Calculated properties

Crystal, Space group, Theory, Electron band mass [m_0]
Zr(NH3)F4, P-1, r2SCAN+rVV10, 6.30